[GGA-PBEsol] c-boron nitride, interstitial Si diffusion, path: the lowest for long-range travel, charge 0 (remark: not checked against measurements): lowest eigenvalue of the saddle-point elastic dipole tensor relative to the orientation-averaged ground state (positive for lattice expansion) = -32.9 eV, ΔP_2 (ΔP_1 ≤ ΔP_2 ≤ ΔP_3), principal values of the saddle-point elastic dipole minus the orientation-averaged ground-state dipole, positive = expansive = -3.2 eV, maximum eigenvalue of the elastic dipole difference P_saddle − ⟨P_gs⟩, with ⟨ ⟩ the average over orientations (positive = expansive) = 54.4 eV
[r²SCAN+rVV10] single-silanol-terminated (101) surface of α-cristobalite SiO₂ with a hydroxyl density of 4.9 nm⁻², etch step (*CH2)SiF(CH3)2 + HF(g) + NH3(g) → *CH3 + NH3(g) + SiF2(CH3)2(g) (HF breaking the last Si-C back bond, with NH3 as the proton's relay), 1.63 nm² cell (remark: a proton is already shared or passed in the adsorbed state): ΔE_ZPE (coadsorption of both molecules, before reaction) = 0.20 eV
[r²SCAN-D4/SMD//B3LYP-D4 with 12 explicit outer waters] acid dissociation [Pb(C₃H₃O₄)(H₂O)₃]⁺ ⇌ [Pb(C₃H₂O₄)(H₂O)₃] + H⁺ in water, ligand, in any protonation state: malonate (remark: the same calculation in ωB97M-V/SMD missed its lab check; the method's mean absolute error on like measurements is 2.6 log units): pKa (25 °C) = -1.4
[r²SCAN+rVV10] C dangling bond (three Si back bonds) near the interface of SiO₂ with the polar faces of 4H-SiC, 0.8 Å into the 4H-SiC from interface 2, the C face, (000-1), of 4H-SiC against SiO2, total charge 0, reaction: C-H + NH3 → C-NH2 + H2 (remark: one path at one site in one model; not checked against measurements): E_rel of the initial state (ref. charge-neutral passivated site alone and free NH₃) = -0.12 eV, relative energy of the transition structure (zero: neutral passivated defect alone + gaseous NH₃) = 4.65 eV, E_FS relative to isolated neutral passivated site + NH₃(g) = 1.56 eV